{"formula": "AlAuV4Si2", "sg": "P-6m2", "xc": "OFR2", "volume [Å³/atom]": 15.2}
{"formula": "TiRuAl2", "sg": "F-43m", "xc": "MVS", "hole mass (harmonic mean over directions) [m_e]": 0.625}
{"formula": "Fe5Co6Ga", "sg": "Cmmm", "xc": "HSEsol", "calculated band gap [eV]": 0.00}
{"formula": "Hg5Se4Te", "sg": "R3m", "xc": "PET-MAD-S 1.6 (machine-learned potential)", "elastic constant C44 [GPa]": 10.87, "Poisson's ratio (Hill average)": 0.369, "longitudinal speed of sound in a polycrystal [km/s]": 2.797, "transverse speed of sound in a polycrystal [km/s]": 1.275, "elastic Debye temperature [K]": 136.4}